With LDA, we obtain for BaRh$_{2}$GeP(100) surface (I4mm) (8.0 Å thick layer) a vacuum work function of 4.1 eV.

Calculations on sodium lithium carbonate (P6$_{3}$/mmc) with G0W0+BSE yield a binding energy E$_{b}$ of the lowest-energy direct exciton of 1.651 eV and a refractive index at λ = 589 nm from the Bethe–Salpeter equation of 1.536.

With WC, we obtain for a neutral missing Sb atom (site 4 of 4) in ordered In$_{0.625}$Ga$_{0.375}$As$_{0.5}$Sb$_{0.5}$ (P1) (32 atoms per supercell, pure elements as reference) (remark: doubtful: it includes the strain energy of another functional's geometry) an E$_{form}$ of 1.9 eV.

Calculations on a neutral Ni vacancy in MgYNiCu (F-43m) (32-atom cell, from the pure elements) with HSE06 (remark: doubtful: it includes the strain energy of another functional's geometry) yield an E$_{form}$ of 0.5 eV.